Computed values

HfZrRh2P2 (R3m) was studied in PET-MAD-S 1.6+D3(BJ) (machine-learned potential), where its min. optical phonon freq. at Γ (imag. as negative) equals 79.23 cm^-1.